With r²SCAN+rVV10 with HSE06 band edges, we obtain for a Te-site vacancy in Mg2ZnTe3 (Cc) (site 4a at 0.38 0.08 0.14, in the growth that favours it most) an E_form at the VBM (q = +2) of -0.04 eV, an E_form at the VBM (q = +1) of 1.52 eV, an E_form at the VBM (q = 0) of 2.69 eV, an E_form at the VBM (q = -1) of 5.07 eV, an E_form at the VBM (q = -2) of 7.17 eV and an E_form at the VBM (q = -3) of 10.64 eV.
With r²SCAN with HSE06 band edges, we obtain for an As-site vacancy in Ga4AsP3 (P-43m) (in the growth that favours it most) (remark: further charges may be stable) an E_form at the VBM (q = +3) of 1.98 eV, an E_form at the VBM (q = +2) of 2.09 eV, an E_form at the VBM (q = +1) of 2.12 eV, an E_form at the VBM (q = 0) of 3.10 eV, an E_form at the VBM (q = -1) of 3.85 eV and an E_form at the VBM (q = -2) of 5.76 eV.
With r²SCAN with HSE06 band edges, we obtain for a Zr-for-Y substitution in Y3CuGeSe7 (P6_3) (in the growth that favours it most) an E_form at the VBM (q = +1) of -0.17 eV, an E_form at the VBM (q = 0) of 1.48 eV and an E_form at the VBM (q = -1) of 3.72 eV.
With r²SCAN with HSE06 band edges, we obtain for a Te-on-Zn antisite defect in Zn2TeS (Cm) (site 2a at 0.23 0 0.75, in the growth that favours it most) an E_form at the VBM (q = +2) of 1.49 eV, an E_form at the VBM (q = +1) of 1.56 eV, an E_form at the VBM (q = 0) of 2.30 eV, an E_form at the VBM (q = -1) of 3.51 eV and an E_form at the VBM (q = -2) of 5.19 eV.
Calculations on a Zr-for-La substitution in La2Ti2SiO9 (C2/m) (site 4i at 0.11 0 0.69, in the growth that favours it most) with r²SCAN with HSE06 band edges (remark: further charges may be stable) yield an E_form at the VBM (q = +1) of -2.72 eV.
With r²SCAN+rVV10 with HSE06 band edges, we obtain for Al vacancy in GaAlSb2 (R3m) (in the growth that favours it most) an E_form at the VBM (q = 0) of 2.59 eV, an E_form at the VBM (q = -1) of 2.62 eV, an E_form at the VBM (q = -2) of 3.12 eV and an E_form at the VBM (q = -3) of 3.83 eV.
Calculations on Se vacancy in Be4Te3Se (P-4m2) (in the growth that favours it most) with r²SCAN with HSE06 band edges yield an E_form at the VBM (q = +2) of 0.51 eV, an E_form at the VBM (q = +1) of 1.87 eV, an E_form at the VBM (q = 0) of 3.43 eV, an E_form at the VBM (q = -1) of 5.70 eV, an E_form at the VBM (q = -2) of 7.66 eV and an E_form at the VBM (q = -3) of 10.50 eV.
Calculations on interstitial H in NaP (P2_12_12_1) (in the growth that favours it most) with r²SCAN with HSE06 band edges yield an E_form at the VBM (q = +1) of 0.58 eV and an E_form at the VBM (q = -1) of 2.61 eV.